WMn2Ca3O9 (space group P21/c, no. 14) by r2SCAN+U → largest local moment 3.48 μ_B, magnitude of the spin polarisation P at the Fermi energy 100 %, energy advantage of parallel spin alignment over the best alternative arrangement 7 meV per magnetic atom
Sc6S5 (space group C2/m), (131) surface by r2SCAN → electron work function 2.81 eV
Mg3MoN4 (space group Pmn21), temperature: 300, grain: 20 by Boltzmann equation in PET-MAD, on a structure that the potential relaxed and DFT didn't → orientationally averaged lattice thermal conductivity κ_lat with grain-boundary scattering (d = 20 nm, T = 300 K, ML potential, BTE) 8.42 W/(m K)
MgK2GeTe4 (space group I-42m, no. 121) by r2SCAN+rVV10 → BTE-calculated LTC along the a axis at 300 K using r2SCAN 0.88 W/(m K), κL along b at 300 K (r2SCAN, phonon BTE) 0.88 W/(m K), κL along c at 300 K (r2SCAN-BTE) 2.12 W/(m K), cutoff MFP giving half of the total lattice thermal conductivity at 300 K by the BTE with the r2SCAN meta-GGA 16.6 nm, direction-averaged phonon thermal conductivity of the isotopically pure crystal at 300 K from the Boltzmann transport equation with r2SCAN 1.32 W/(m K), relative weight of four-phonon processes in the scattering of heat-conducting phonons at 300 K (r2SCAN Boltzmann transport) 10.5 %
NiK2O2 (space group I4/mmm, no. 139) by r2SCAN+U (remark: without scattering by spins) → a-axis lattice thermal conductivity κ_lat at 300 K (r2SCAN+U, phonon BTE) 3.27 W/(m K), κ_lat,b (300 K, BTE, r²SCAN+U) 3.27 W/(m K), c-axis lattice thermal conductivity at 300 K from the Boltzmann transport equation with r2SCAN+U 4.78 W/(m K), maximum directional κL at 300 K from the r2SCAN+U phonon Boltzmann transport equation 4.78 W/(m K), orientation-averaged κph at 300 K with all elements monoisotopic (Boltzmann transport, r2SCAN with a Hubbard U correction) 3.81 W/(m K)
(211)-oriented Mn3Si surface (space group Pm-3n, no. 223) by r2SCAN → γ_surf 1.32 J/m²
Al2GeSe (space group I-42d, no. 122) by r2SCAN → BTE-calculated LTC along the a axis at 300 K using r2SCAN 22.82 W/(m K), κL along b at 300 K (r2SCAN, phonon BTE) 22.82 W/(m K), κL along c at 300 K (r2SCAN-BTE) 21.59 W/(m K), cutoff MFP giving half of the total lattice thermal conductivity at 300 K by the BTE with the r2SCAN meta-GGA 225.9 nm, direction-averaged phonon thermal conductivity of the isotopically pure crystal at 300 K from the Boltzmann transport equation with r2SCAN 23.84 W/(m K), relative weight of four-phonon processes in the scattering of heat-conducting phonons at 300 K (r2SCAN Boltzmann transport) 9.4 %
orthorhombic Sr2Si, gap: G0W0 by r2SCAN with the gap of G0W0 from r2SCAN, with independent particles → maximum principal long-wavelength index of refraction 3.46, E0 (Wemple-DiDomenico model) 2.6 eV